First-principles data

At the r2SCAN-D4/SMD//B3LYP-D4 level, Ti–O bond cleavage in TiF₃-OTi(OH)₃ (a cluster model of TiO₂) by F⁻ in aqueous solution (3 further explicit waters, etchant at 1 mol/L, a path on which the metal first binds the new group) (remark: this method missed its lab check; includes the metal's uptake of water; the metal may hold too few waters; forms with a further bridge, which can be much lower, were left out) shows a ΔG(separated reactants → reactant complex) at 25 °C of -41.6 kJ/mol, a relative Gibbs energy of TS1 (Ti-F bond forming and H transfer, 25 °C, separated reactants taken as zero) of -15.3 kJ/mol, a Gibbs energy change at 25 °C from the separated reactants to the first intermediate (bond uncleaved, metal bearing a new group other than water) of -72.5 kJ/mol, a relative Gibbs energy of TS2 (3 H transfers, 25 °C, separated reactants = 0) of -33.3 kJ/mol, a Gibbs energy of the 2nd intermediate with respect to the infinitely separated reactants at 25 °C (bond retained, new group other than water coordinated to the metal) of -50.9 kJ/mol and a ΔG‡ for Ti-O bond cleavage via TS3 measured from the separated reactants at 25 °C of -27.3 kJ/mol.

According to PBEsol on HSE06 geometries, the mean line of the regular O atoms inside the amorphous HfO2 in a stack of HfO2/SiO2 on Si(001) (model 2) (remark: one small model of the interface) has an atom-to-atom standard deviation σ of the O 1s chemical shift (initial state) of 0.25 eV.